DFT results

HSE06 run on Na3Ca3InP4 (space group P63mc), neutral Ca-on-Na antisite, 44-atom cell finished: calculated energy of the lowest unoccupied state relative to the highest occupied state = 0.000 eV
PBEsol run on Ir2TaTi (space group P4/mmm), neutral titanium vacancy defect, 32-atom simulation cell, with respect to the elemental phases finished: formation enthalpy = 2.46 eV
SOGGA11 run on Ga4Ge3Sr2Zn (space group P-4m2), neutral gallium vacancy defect (site 3 of 3), 30-atom simulation cell, with respect to the elemental phases (remark: doubtful: it includes the strain energy of another functional's geometry) finished: formation enthalpy = 0.84 eV
PET-MAD-S 1.6 (machine-learned potential) run on AuNb3 (space group Pm-3n), platinum at the niobium position, 1/24 substitution finished: energy of substitution = -0.77 eV
PBEsol run on nine-layer rhombohedral BaO3Ru, sodium at the barium position (site 2 of 2), 1/6 substitution finished: mean density of states in a window of roughly ±0.4 eV centred on EF = 0.589 states/eV per atom
HISS run on CaSr8 (001) (space group I4/mmm), 11.8 Å thin film (remark: doubtful: it includes the strain energy of another functional's geometry) finished: surface energy γ = 0.35 J/m²
r2SCAN+D3(BJ)-ATM run on Cd5S3Te2 (100) (space group Imm2), 8.6 Å thin film finished: surface energy γ = 0.42 J/m²
HSE12s run on Hf4Se, (100) film, about 8 Å thick, with Zr for the outermost Hf finished: calculated electronic band gap = 0.00 eV
r²SCAN run on GeSc2Se (space group R-3m) finished: volume = 20.9 Å3/atom
rev-vdW-DF2 run on Nb3Te2 (space group I4/mmm), neutral niobium antisite on the tellurium site, in the tellurium-rich limit, using a cell of 25 atoms finished: formation enthalpy = 3.11 eV
HSE06 run on C54 Si2Ti, erbium at the titanium position, 1/12 substitution finished: mean density of states in a window of roughly ±0.4 eV centred on EF = 0.304 states/eV per atom, DOS spin polarization near EF = -0.23 %, total magnetization of the cell = 3.05 μ_B, largest local spin magnetic moment μ_spin = 3.034 μ_B
HISS run on MgS5SeZn5 (space group Pm), neutral sulfur vacancy defect (site 3 of 5), cell size N_atoms = 24 finished: calculated largest gap near EF = 2.473 eV, calculated energy of the lowest unoccupied state relative to the highest occupied state = 2.473 eV
r²SCAN run on C2HfN2Ti3 (110) (space group P4mm), 8.7 Å thin film finished: nearest-neighbor distance averaged over all atoms = 2.076 Å, film thickness measured between the outermost atomic centers = 6.832 Å, shortest interatomic distance = 1.955 Å
BEEF-vdW run on MgO (space group Fm-3m), Ti substituting for Mg, 1 in 27 finished: calculated largest gap near EF = 4.539 eV, calculated energy of the lowest unoccupied state relative to the highest occupied state = 0.000 eV; vs expt.: undoped MgO (Fm-3m): band gap = 7.8 eV (direct)
LDA run on Ga2PdSr (11-20) (space group R-3m), 6.5 Å thin film (remark: doubtful: it includes the strain energy of another functional's geometry) finished: surface energy γ = 1.13 J/m²
MACE-MPA-0 (machine-learned potential) run on Bi2InTe4 (space group R-3m), neutral native bismuth interstitial, 28-atom simulation cell, with respect to the elemental phases (remark: doubtful: it includes the strain energy of another functional's geometry) finished: formation enthalpy = 1.70 eV
r2SCAN+rVV10 run on In3Se4 (space group R-3m), manganese at the indium position (3-fold site), 1/12 substitution finished: mean density of states in a window of roughly ±0.4 eV centred on EF = 0.135 states/eV per atom, DOS spin polarization near EF = -2.32 %, total magnetization of the cell = 4.949 μ_B, largest local spin magnetic moment μ_spin = 4.428 μ_B
r²SCAN run on PdSnTi6 (space group Pm-3), zirconium at the titanium position, 1/24 substitution finished: lattice parameter a = 5.151 Å, mean dopant–neighbour distance over the 14 closest atoms = 3.034 Å, relative change in volume per atom = 1.172 %
rigid-ion Morse (force field) run on BaMg2O14Si4Sr3 (space group Cm) finished: polycrystalline transverse sound velocity = 3.051 km/s, θD^el = 412.8 K
r²SCAN run on Ca9O2Sn3 (space group P-3m1), neutral tin vacancy defect (site 2 of 2), 28-atom simulation cell, with respect to the elemental phases finished: formation enthalpy = 4.17 eV
PBEsol run on Be2MgN2 (10-11) (space group P-3m1), 11.4 Å thin film finished: calculated smallest direct gap = 2.833 eV
PBE0 run on BiMg7Te8 (space group Cm), close dopant pair finished: calculated largest gap near EF = 1.982 eV, calculated energy of the lowest unoccupied state relative to the highest occupied state = 1.982 eV
r²SCAN run on GeHf, (001) surface slab, ≈10 Å thick, Ge → Pb substitution at the outermost Ge sites finished: WF = 4.03 eV
HSE06 run on GeMn3 (space group Fm-3m) finished: net spin moment = 3.07 μ_B/atom; vs expt.: GeMn3 (D0_22, I4/mmm): saturation moment per atom = 0.23 μB (298 K, composition Mn3.4Ge)